Simulation summary

Q: What does BLYP give for K2Mo2O7 (P-1)?
A: The formation energy is -2.26 eV/atom.

Q: What does BEEF-vdW, with its ensemble's spread give for tetragonal Heusler Rh2FeSn?
A: The formation energy is -0.32 eV/atom.

In experiments on AgGaSe2 (I-42d), the formation enthalpy is -239.4 kJ/mol, or -0.6203 eV/atom (298 K, EMF).
Task: estimate the vdW-DF3-opt2 result for chalcopyrite AgGaSe2.
Answer: formation energy -0.40 eV/atom

Task: estimate the rev-vdW-DF2 result for Ba4Cu3Ge20 clathrate.
Answer: formation energy -0.32 eV/atom

Task: estimate the optB86b-vdW result for NaCl-type YbTe.
Answer: formation energy -1.56 eV/atom

Measurements on K2WO4 (C2/m) find a formation enthalpy of -1510.3 kJ/mol.
Q: What does rev-vdW-DF2 give for K2WO4 (C2/m)?
A: The formation energy is -2.33 eV/atom.

Experimentally, HfO2 (P21/c) has a formation enthalpy of -1117.6 kJ/mol, or -3.861 eV/atom (monoclinic, 298 K, combustion calorimetry).
Q: What does hybrid DFT (HSE06) give for monoclinic HfO2?
A: The formation energy is -3.64 eV/atom.

Q: What does vdW-DF3-opt2 give for Nb2CAs MAX phase?
A: The formation energy is -0.72 eV/atom.